| Crystal | Space group | Method | Remark | ΔE_mix vs. P3̄m1 Fe₂Ga₂Ge and P3̄m1 Fe₂Ga₂Si [meV/atom] |
|---|---|---|---|---|
| Fe4Ga4SiGe | C2/m | PBEsol+SOC | not the ground state; doubtful: it includes the strain energy of another functional's geometry | 18.29 |